Simulation summary

DFT-r2SCAN gives the (0 0 1) surface plane of Ba₂Ag₂S₂Se (C2/m, no. 12) (5.9-Å-thick slab) a surface formation energy of 0.34 J/m2.
DFT-PBEsol gives the (112̄0) surface plane of Ti₄GaAlN₂ (P6̄m2, no. 187) (7.4-Å-thick slab) a calculated bandgap of 0.00 eV.